First-principles data

With r2SCAN+rVV10 and r2SCAN, we obtain for Sr2GeS4 [Ama2, orthorhombic] a frequency of the strongest IR mode of 260 cm^-1, an I_IR of the strongest band of 302 km/mol, a total IR intensity of 2144 km/mol and a largest ω_LO among the polar modes of 410 cm^-1.
Calculations on CaSnS3 [R-3, rhombohedral] with DFT (r2SCAN) yield a frequency of the strongest IR mode of 250 cm^-1, an I_IR of the strongest band of 1141 km/mol, a total IR intensity of 2434 km/mol and a largest ω_LO among the polar modes of 347 cm^-1.
Calculations on La2Zr2O5S2 [I4/mmm, tetragonal] with DFT (r2SCAN) yield a frequency of the strongest IR mode of 262 cm^-1, an I_IR of the strongest band of 3566 km/mol, a total IR intensity of 13982 km/mol and a largest ω_LO among the polar modes of 945 cm^-1.
With DFT (r2SCAN), we obtain for calcium tellurate [Pbcn, orthorhombic] a frequency of the strongest IR mode of 361 cm^-1, an I_IR of the strongest band of 434 km/mol, a total IR intensity of 3556 km/mol and a largest ω_LO among the polar modes of 803 cm^-1.
Calculations on CdSc2S4 [Fd-3m] with DFT (r2SCAN) yield a frequency of the strongest IR mode of 229 cm^-1, an I_IR of the strongest band of 2319 km/mol, a total IR intensity of 4362 km/mol and a largest ω_LO among the polar modes of 389 cm^-1.
Calculations on NaSr3Be3(BO3)3F4 [R3m] with DFT (r2SCAN) yield a frequency of the strongest IR mode of 1273 cm^-1, an I_IR of the strongest band of 5506 km/mol, a total IR intensity of 13991 km/mol and a largest ω_LO among the polar modes of 1384 cm^-1.
With DFT (r2SCAN), we obtain for AsP2O7 [P1, triclinic] a frequency of the strongest IR mode of 986 cm^-1, an I_IR of the strongest band of 1537 km/mol, a total IR intensity of 9507 km/mol and a largest ω_LO among the polar modes of 1330 cm^-1.
Calculations on Ba3AgBiO6 [R-3c, rhombohedral] with DFT (r2SCAN) yield a frequency of the strongest IR mode of 263 cm^-1, an I_IR of the strongest band of 1478 km/mol, a total IR intensity of 6877 km/mol and a largest ω_LO among the polar modes of 538 cm^-1.
With DFT (r2SCAN), we obtain for Ca4V2O9 [P-3c1, trigonal] a frequency of the strongest IR mode of 589 cm^-1, an I_IR of the strongest band of 4781 km/mol, a total IR intensity of 15846 km/mol and a largest ω_LO among the polar modes of 775 cm^-1.
Calculations on Ca2MnVO7 [Cm] with r2SCAN+U and HSE06 yield a frequency of the strongest IR mode of 815 cm^-1, an I_IR of the strongest band of 2455 km/mol, a total IR intensity of 10358 km/mol and a largest ω_LO among the polar modes of 994 cm^-1.
With DFT (r2SCAN), we obtain for BaCaF4 [P4/mmm, tetragonal] a frequency of the strongest IR mode of 185 cm^-1, an I_IR of the strongest band of 836 km/mol, a total IR intensity of 1510 km/mol and a largest ω_LO among the polar modes of 410 cm^-1.
Calculations on AgIn2F7 [R-3m, rhombohedral] with DFT (r2SCAN) yield a frequency of the strongest IR mode of 151 cm^-1, an I_IR of the strongest band of 566 km/mol, a total IR intensity of 2310 km/mol and a largest ω_LO among the polar modes of 619 cm^-1.
Calculations on FeCrV2O8 [C2/m, monoclinic] with r2SCAN+U and HSE06 yield a frequency of the strongest IR mode of 624 cm^-1, an I_IR of the strongest band of 2757 km/mol, a total IR intensity of 14543 km/mol and a largest ω_LO among the polar modes of 1049 cm^-1.
Calculations on Sr4BiNTe [I4mm, tetragonal] with r2SCAN+rVV10 and r2SCAN yield a frequency of the strongest IR mode of 313 cm^-1, an I_IR of the strongest band of 2551 km/mol, a total IR intensity of 4311 km/mol and a largest ω_LO among the polar modes of 375 cm^-1.
With DFT (r2SCAN), we obtain for YAl3O6 [C2/c] a frequency of the strongest IR mode of 738 cm^-1, an I_IR of the strongest band of 1169 km/mol, a total IR intensity of 7517 km/mol and a largest ω_LO among the polar modes of 930 cm^-1.
Calculations on InAlSeS2 [Cmc21] with r2SCAN+rVV10 and r2SCAN yield a frequency of the strongest IR mode of 472 cm^-1, an I_IR of the strongest band of 572 km/mol, a total IR intensity of 1985 km/mol and a largest ω_LO among the polar modes of 517 cm^-1.
Calculations on CuMgVO4 [Cmcm, orthorhombic] with DFT (r2SCAN) yield a frequency of the strongest IR mode of 820 cm^-1, an I_IR of the strongest band of 1370 km/mol, a total IR intensity of 4696 km/mol and a largest ω_LO among the polar modes of 903 cm^-1.
With r2SCAN+rVV10 and HSE06, we obtain for PdH2S4O14 [P21/c] a frequency of the strongest IR mode of 2958 cm^-1, an I_IR of the strongest band of 8687 km/mol, a total IR intensity of 21947 km/mol and a largest ω_LO among the polar modes of 3072 cm^-1.
With r2SCAN and HSE06, we obtain for pyrochlore Nd2Tc2O7 a frequency of the strongest IR mode of 380 cm^-1, an I_IR of the strongest band of 7857 km/mol, a total IR intensity of 13527 km/mol and a largest ω_LO among the polar modes of 691 cm^-1.
Calculations on Ca2InAlO5 [Cmc2_1, orthorhombic] with DFT (r2SCAN) yield a frequency of the strongest IR mode of 314 cm^-1, an I_IR of the strongest band of 990 km/mol, a total IR intensity of 6280 km/mol and a largest ω_LO among the polar modes of 784 cm^-1.
With DFT (r2SCAN), we obtain for Ca2ZnP2 [Cmc21] a frequency of the strongest IR mode of 264 cm^-1, an I_IR of the strongest band of 657 km/mol, a total IR intensity of 2685 km/mol and a largest ω_LO among the polar modes of 353 cm^-1.
With DFT (r2SCAN), we obtain for Ba2SrHf2O7 [I4/mmm, tetragonal] a frequency of the strongest IR mode of 560 cm^-1, an I_IR of the strongest band of 2917 km/mol, a total IR intensity of 12509 km/mol and a largest ω_LO among the polar modes of 771 cm^-1.
Calculations on AgSiP [R3m, rhombohedral] with DFT (r2SCAN) yield a frequency of the strongest IR mode of 473 cm^-1, an I_IR of the strongest band of 250 km/mol, a total IR intensity of 324 km/mol and a largest ω_LO among the polar modes of 531 cm^-1.
Calculations on La2GaN3 [C2/c] with DFT (r2SCAN) yield a frequency of the strongest IR mode of 321 cm^-1, an I_IR of the strongest band of 1486 km/mol, a total IR intensity of 9227 km/mol and a largest ω_LO among the polar modes of 801 cm^-1.